Within r²SCAN-L, tetragonal BaRuRhP2 in I-4m2 is found to have an electronic DOS in a window of about ±0.2 eV centered on the Fermi energy of 0.365 states/eV per atom.
Within DFT-LDA, cubic VC (shear strain of +1.12% between the [110] and [001] directions) is found to have an electronic DOS in a window of about ±0.2 eV centered on the Fermi energy of 0.546 states/eV per atom and a Fermi velocity averaged over the Fermi surface of 4.777 10⁵ m/s.
α-TiPt (shear strain of +2.25% between the [100] and [010] directions) was studied in DFT (PBEsol), where its electronic DOS in a window of about ±0.2 eV centered on the Fermi energy equals 0.986 states/eV per atom, its Fermi velocity averaged over the Fermi surface equals 3.418 10⁵ m/s, its strain energy Es equals 1.809 meV atom⁻¹ and its τ_shear equals 1.677 GPa.
orthorhombic Ag2Al in Cmmm was studied in DFT (r2SCAN), where its electronic DOS in a window of about ±0.2 eV centered on the Fermi energy equals 0.242 states/eV per atom.
ScNbRu4 in F-43m (on the lattice of ScNbCo4) was studied in hybrid DFT (HSE06), where its electronic DOS in a window of about ±0.2 eV centered on the Fermi energy equals 0.785 states/eV per atom.
Si2Ge3C in Imm2 (+2.25% shear strain between [010] and [100]) was studied in DFT (r2SCAN), where its electronic DOS in a window of about ±0.2 eV centered on the Fermi energy equals 0.025 states/eV per atom, its strain energy Es equals 1.625 meV atom⁻¹ and its τ_shear equals 1.293 GPa.
tetragonal PdNiGe in P4/nmm (uniaxial strain ε = -0.5% along [001]) was studied in DFT (PBEsol), where its electronic DOS in a window of about ±0.2 eV centered on the Fermi energy equals 0.164 states/eV per atom, its intraband plasma frequency ωp (isotropic average) equals 3.396 eV, its in-plane Drude plasma frequency equals 3.447 eV, its Drude plasma frequency for light polarized along c equals 3.291 eV, its directionally averaged resistivity–mean free path product equals 26.87 10⁻¹⁶ Ω m² and its ρλ figure of merit for basal-plane transport equals 25.40 10⁻¹⁶ Ω m².
Within DFT (r2SCAN), Sr2NiZnN in P4/mmm is found to have an electronic DOS in a window of about ±0.2 eV centered on the Fermi energy of 0.673 states/eV per atom, an intraband plasma frequency ωp (isotropic average) of 4.597 eV, an in-plane Drude plasma frequency of 3.424 eV, a Drude plasma frequency for light polarized along c of 6.321 eV, a directionally averaged resistivity–mean free path product of 12.06 10⁻¹⁶ Ω m² and a ρλ figure of merit for basal-plane transport of 23.10 10⁻¹⁶ Ω m².